First-principles data

LuVO₃ (space group R3̄) by r2SCAN meta-GGA => density 7.72 g/cm³, decomposition energy (negative if stable) 111 meV atom⁻¹, E_coh per atom 6.66 eV/atom